First-principles data

| formula | space group | method | interband ε2 (3 eV) | interband ε2 (5 eV) |
|---|---|---|---|---|
| Ca4IrZn3 | Pmm2 | DFT (r2SCAN) | 6.1 | 3.4 |
| Mo3Zn3C | Fd-3m | DFT (r2SCAN) | 22 | 11 |
| BaPtIn | P213, No. 198 | DFT (r2SCAN) | 11 | 4.3 |
| Au5In | Cmmm, No. 65 | DFT (r2SCAN) | 7.3 | 4.8 |